Q: What does r2SCAN ΔSCF on r2SCAN+rVV10 geometries give for an O atom (in C2F3O2; bonded to C, and to Al of the surface) of reacted CF3COOH (split into C2F3O2 (on Al) and H (on O)) on bare, unpassivated (0001) surface of the α polymorph of Al₂O₃ (coverage = 0.73/nm2) (remark: not checked against measurements; other products may be lower)?
A: The core-level O 1s binding-energy shift (relative to O bonded to C in gaseous CF3COOH) is -1.75 eV, the initial-state part of the O 1s shift (relative to O bonded to C in gaseous CF3COOH) is -0.43 eV and the final-state (screening) part of the O 1s shift (relative to O bonded to C in gaseous CF3COOH) is -1.32 eV.

Task: estimate the r2SCAN+rVV10//rev-vdW-DF2 result for the reaction Al(C2H5)2(Cp)* → Al(C2H5)(Cp)* + C2H5* on Al/Ni-terminated NiAl(110) (remark: this method puts whole depositions too far uphill).
Answer: reaction energy (each species adsorbed separately) 0.40 eV

Task: estimate the PBEsol result for monoclinic (P21/c) Hf₀.₅Zr₀.₅O₂ where Ta occupies 3.12% of the cation sites and N occupies 1.56% of the anion sites (fully relaxed, single Zr₁₆Hf₁₅TaO₆₃N SQS) (remark: not checked against measurements).
Answer: shortest edge of the pseudocubic cell 5.112 Å, middle edge of the pseudocubic cell 5.183 Å and longest edge of the pseudocubic cell 5.290 Å

Task: estimate the PBE0-D3(BJ) result for the gas-phase reaction La(nPr)3 → LaH(nPr)2 + propene (remark: not checked against measurements; the saddle lies below the separated products).
Answer: activation enthalpy at 298 K (one step) 79.6 kJ/mol and activation entropy at 298 K and 1 bar (one step) 5 J/(mol K)

Q: What does harmonic transition-state theory on rev-vdW-DF2 give for the elementary step MoHI₃* + * → MoI₃* + H* on Mo(110) (remark: this method missed its lab check on barriers; a bond is so stretched that an adsorbate may be little more than its pieces)?
A: The log10 of the backward rate constant in s⁻¹ (300 °C, per site at unit coverages) is 9.6.

Task: estimate the rev-vdW-DF2//r2SCAN+rVV10 result for the etch step (*N)3SiF + HF(g) + H2O(g) → (*N)2SiF2 + *NH + H2O(g) (HF breaking the Si-N back bond, with H2O as the proton's relay) on amorphous Si3N4 with 4.3 NH2 and 4.3 NH per nm² (bonded neighbors of one Si in the initial state: F (1.59 Å), N (1.73 Å), N (1.76 Å), N (1.78 Å), lateral cell area 1.16 nm²) (remark: r2SCAN+rVV10 missed its lab check on barriers; its edge-sharing tetrahedra may be unusually reactive; one patch of a glass that a learned potential made; one site of one small amorphous model; the surface is metastable, as it has a lower form).
Answer: activation barrier (from the adsorbed state) 1.21 eV and transition-state energy (relative to the separated reactants) -0.24 eV

Task: estimate the HSE06 (relaxed in HSE06) result for H_i in a-In-Zn-O (In:Zn = 1:3) (153-atom supercell, sample 2) (remark: a learned potential made the glass; the activation energy is too high, to judge by measurements).
Answer: long-range migration barrier from the deepest site (charge +1) 1.52 eV

Task: estimate the HSE06 on r2SCAN geometries result for interstitial H (charge 0; as H on metal; nearest metals Zn at 1.7 Å, Zn at 1.7 Å, Zn at 2.5 Å, Zn at 2.9 Å and Zn at 3.0 Å) in amorphous oxide of In and Zn in the atomic ratio 1:5 (remark: not checked against measurements; a learned potential made the glass; the structure isn't a minimum in HSE06; this form is never the stable one in HSE06).
Answer: standard deviation of the whole ESR pattern from In, Ga and H hyperfine splittings 12.7 mT, standard deviation of the whole ESR pattern from In, Ga and H hyperfine splittings (without the nucleus that adds most) 2.5 mT and participation ratio of the spin (as a share of a cell of about 150 atoms) 0.055

Q: What does r2SCAN+rVV10 give for atomic Cl adsorbed on fluorinated bixbyite In2O3(111), with 10.1 F per nm² (adsorbate loading of 0.56 per nm²) (remark: distant slab atoms move, so it may depend on the cell's size; one of several forms of this termination)?
A: The deformation energy of the surface is 0.61 eV, the interaction energy of the deformed adsorbate and surface is -1.51 eV, the nonlocal dispersion term of the adsorption energy is -0.19 eV, the zero-point energy change on adsorption is 0.03 eV and the highest harmonic wavenumber of the adsorbate is 293 cm-1.

Task: estimate the a collision-limit estimate on r2SCAN-D4//PBE0-D3(BJ) result for the gas-phase reaction YCl2(SMe) → YCl2 + SMe (remark: not checked against measurements).
Answer: log10 of an upper bound on the high-pressure rate constant in s⁻¹ (200 °C) -21.3, log10 of an upper bound on the high-pressure rate constant in s⁻¹ (300 °C) -14.4 and log10 of an upper bound on the high-pressure rate constant in s⁻¹ (400 °C) -9.5

Q: What does ωB97X-D3(BJ) give for gaseous W(HCOO)(OH)Cl2?
A: The dipole moment is 4.45 D.

Q: What does HISS give for interstitial O in amorphous In-Ga-Zn oxide (In:Ga:Zn = 2:1:2) (at a site where it rests at charge 0 as a peroxide ion, with O bonded to Zn at 1.94 Å, Zn at 1.95 Å, and O bonded to Ga at 1.90 Å, Zn at 2.10 Å, Fermi level at the conduction band minimum, against ½O2) (remark: a learned potential made the glass; not checked against measurements, and a related check on crystals missed; a single hole may be bound too weakly; one site in one model)?
A: The formation energy (charge -1) is 0.21 eV.

Task: estimate the r2SCAN+rVV10 result for perovskite SrTiO3 with 1 La for Sr and 1 Li for Sr in 4 formula units (lowest arrangement found, stress-free, space group Cm) (remark: not checked against measurements).
Answer: mean bond length of Sr 2.694 Å, shortest bond of Sr 2.434 Å, effective coordination number of Sr 10.7, largest displacement of Sr from its ideal site 0.18 Å, mean bond length of Li 2.151 Å and shortest bond of Li 2.103 Å

Q: What does PBEsol give for the band of the symmetric C-H stretch of CH3 bonded to C (4 modes per cell) at the reacting site after the step Hf(NEtMe)4 → Hf(NEtMe)3* + NEtMe* on bare Si(100), with buckled dimers (p(2×2)) (1.2 nm² cell) (remark: the product may have lower forms)?
A: The mean length of the stretching bonds is 1.105 Å.

Task: estimate the DD-PBE0 result for the N_O defect in melt-quenched amorphous InGaZnO₄ (quench rate: 270 K/ps) (O site originally coordinated by two Zn (2.00, 2.00 Å), In (2.09 Å) and Ga (2.26 Å), EF at the CBM, referenced to ½N₂ and ½O₂) (remark: a learned potential made the glass; not checked against measurements, and a related check on crystals missed; one site in one model).
Answer: formation energy (charge -1) 3.48 eV

Q: What does rev-vdW-DF2 give for the (213) surface of MoSi2 (space group I4/mmm) (axes: 3.2 × 3.2 × 7.9 Å) (remark: not checked against measurements)?
A: The work function is 4.4 eV.
Measurements on MoSi2 (I4/mmm) find a work function of 4.73 eV.